Computed values

HgS2Zn (P3m1, trigonal)
functional: MACE-MPA-0 (machine-learned potential)
V/N: 23.4 Å3/atom